tetragonal GeSi5TiW2 (space group I4mm) was studied in PET-MAD-S 1.6 (machine-learned potential), where its elastic stiffness c44 equals 173.4 GPa, its Hill-averaged Poisson ratio equals 0.173, its polycrystalline longitudinal sound velocity equals 6.517 km s⁻¹, its shear sound speed (polycrystalline) equals 4.096 km s⁻¹ and its θD from the mean sound velocity equals 560.3 K.
Within PET-MAD-S 1.6 (machine-learned potential), BaSrF4 (space group P4/mmm) is found to have an elastic stiffness c44 of 32.20 GPa, a Hill-averaged Poisson ratio of 0.289, a polycrystalline longitudinal sound velocity of 4.840 km s⁻¹, a shear sound speed (polycrystalline) of 2.636 km s⁻¹ and a θD from the mean sound velocity of 334.3 K.
trigonal HfMo3N4 (space group P-3m1) was studied in PET-MAD-S 1.6 (machine-learned potential), where its elastic stiffness c44 equals 232.5 GPa.
BaZnSbF (space group P4/nmm) was studied in DFT (PBE), where its elastic stiffness c44 equals 7.34 GPa, its Hill-averaged Poisson ratio equals 0.358, its polycrystalline longitudinal sound velocity equals 3.193 km s⁻¹, its shear sound speed (polycrystalline) equals 1.502 km s⁻¹ and its θD from the mean sound velocity equals 172.9 K.
wurtzite GaSb (space group P6_3mc) was studied in PET-OMAD-S (machine-learned potential), where its elastic stiffness c44 equals 22.66 GPa.
rhombohedral InO3Sc (space group R-3c) was studied in MACE-MPA-0 (machine-learned potential), where its elastic stiffness c44 equals 59.89 GPa, its Hill-averaged Poisson ratio equals 0.344, its polycrystalline longitudinal sound velocity equals 6.085 km s⁻¹, its shear sound speed (polycrystalline) equals 2.967 km s⁻¹ and its θD from the mean sound velocity equals 424.8 K.
Within PET-OMAD-S (machine-learned potential), NbMo4 (space group R-3m) is found to have an elastic stiffness c44 of 20.09 GPa.
tetragonal CoIn2Ni (space group P4/mmm) was studied in MACE-MPA-0 (machine-learned potential), where its elastic stiffness c44 equals 71.67 GPa.
rhombohedral Ga2InLuO6 (space group R3) was studied in MACE-MPA-0 (machine-learned potential), where its elastic stiffness c44 equals 62.64 GPa, its Hill-averaged Poisson ratio equals 0.309, its polycrystalline longitudinal sound velocity equals 5.678 km s⁻¹, its shear sound speed (polycrystalline) equals 2.984 km s⁻¹ and its θD from the mean sound velocity equals 440.0 K.
Within PET-OMat-S (machine-learned potential), trigonal ordered Hg0.5Zn0.5S (space group P3m1) is found to have an elastic stiffness c44 of 22.53 GPa.
Within PET-OMat-S (machine-learned potential), Sn2GeS3 (space group P-3m1) is found to have an elastic stiffness c44 of 45.47 GPa, a Hill-averaged Poisson ratio of 0.285, a polycrystalline longitudinal sound velocity of 4.403 km s⁻¹, a shear sound speed (polycrystalline) of 2.413 km s⁻¹ and a θD from the mean sound velocity of 280.5 K.
Within DFT (PBE), rhombohedral ordered In0.5Ga0.5P0.5Sb0.5 (space group R3m) (remark: doubtful) is found to have an elastic stiffness c44 of 25.62 GPa, a Hill-averaged Poisson ratio of 0.263, a HV (empirical estimate) of 4.351 GPa, a polycrystalline longitudinal sound velocity of 4.245 km s⁻¹, a shear sound speed (polycrystalline) of 2.406 km s⁻¹ and a θD from the mean sound velocity of 261.9 K.
trigonal AsBeMg2P (space group P3m1) was studied in PET-OMAD-S (machine-learned potential), where its elastic stiffness c44 equals 27.78 GPa.
Within SevenNet-l3i5+D3(BJ) (machine-learned potential), ScY2AlN4 (space group P-42m) is found to have an elastic stiffness c44 of 51.96 GPa.
cubic CoInMnNb (space group F-43m) was studied in DFT (PBEsol), where its elastic stiffness c44 equals 99.15 GPa, its Hill-averaged Poisson ratio equals 0.305, its polycrystalline longitudinal sound velocity equals 5.864 km s⁻¹, its shear sound speed (polycrystalline) equals 3.103 km s⁻¹ and its θD from the mean sound velocity equals 427.9 K.
Within PET-OMat-S (machine-learned potential), tetragonal CuLi2NaSe4Zr (space group P-42m) is found to have an elastic stiffness c44 of 6.12 GPa.
Within MACE-MPA-0 (machine-learned potential), Lu2GaScSe6 (space group P-6m2) is found to have an elastic stiffness c44 of 28.31 GPa, a Hill-averaged Poisson ratio of 0.350, a polycrystalline longitudinal sound velocity of 3.764 km s⁻¹, a shear sound speed (polycrystalline) of 1.807 km s⁻¹ and a θD from the mean sound velocity of 202.3 K.
AuInS2 (space group P3m1) was studied in PET-MAD-S 1.6 (machine-learned potential), where its elastic stiffness c44 equals 2.97 GPa and its Hill-averaged Poisson ratio equals 0.409.
Within PET-OMAD-S (machine-learned potential), Ta2NbC3 (space group I4/mmm) is found to have an elastic stiffness c44 of 110.2 GPa.
cubic AlIr (space group Pm-3m) (fixed NiAl cell) was studied in DFT (PBE), where its elastic stiffness c44 equals 202.0 GPa, its Hill-averaged Poisson ratio equals 0.327, its polycrystalline longitudinal sound velocity equals 6.312 km s⁻¹, its shear sound speed (polycrystalline) equals 3.201 km s⁻¹ and its θD from the mean sound velocity equals 464.8 K.
Within PET-OMat-S (machine-learned potential), rhombohedral CSiTaTi (space group R3m) is found to have an elastic stiffness c44 of 21.42 GPa, a Hill-averaged Poisson ratio of 0.388, a polycrystalline longitudinal sound velocity of 5.283 km s⁻¹, a shear sound speed (polycrystalline) of 2.262 km s⁻¹ and a θD from the mean sound velocity of 318.9 K.
Within GFN1-xTB (tight binding), trigonal ordered Sn0.25Si0.75 (space group P3m1) is found to have an elastic stiffness c44 of 23.64 GPa.
Within PET-OMAD-S (machine-learned potential), trigonal ordered Mg0.25Cd0.75S0.5Se0.5 (space group P3m1) is found to have an elastic stiffness c44 of 11.47 GPa, a Hill-averaged Poisson ratio of 0.381, a polycrystalline longitudinal sound velocity of 3.911 km s⁻¹, a shear sound speed (polycrystalline) of 1.715 km s⁻¹ and a θD from the mean sound velocity of 194.8 K.
Within SevenNet-0 (machine-learned potential), trigonal Cd6S5Se (space group P3m1) is found to have an elastic stiffness c44 of 10.52 GPa, a Hill-averaged Poisson ratio of 0.386, a polycrystalline longitudinal sound velocity of 3.702 km s⁻¹, a shear sound speed (polycrystalline) of 1.596 km s⁻¹ and a θD from the mean sound velocity of 179.3 K.